Calculated properties

compound  space group  functional  refractive index at 589 nm in a direction 6° from the a axis  refractive index n for 589 nm light polarised nearly perpendicular to (010)  refractive index at 589 nm for light polarized nearly perpendicular to the ab plane
K2VSeS2  P-1  r2SCAN+rVV10 shifted to the HSE06 gap  2.15  2.39  2.80